At the PET-OMat-S (machine-learned potential) level, ordered In0.8Al0.2As0.2Sb0.8 (R3m) (-1.5% equibiaxial strain in (0001)) shows an energy difference ΔE with respect to the unstrained lattice of 4.209 meV atom⁻¹ and a direction-averaged in-plane stress σip (positive for tension) of -1.375 GPa.
According to PBEsol, AgLa4S7 (C2/m) (-1.2% equibiaxial strain in (010)) has an energy difference ΔE with respect to the unstrained lattice of 2.514 meV atom⁻¹ and a direction-averaged in-plane stress σip (positive for tension) of -1.361 GPa.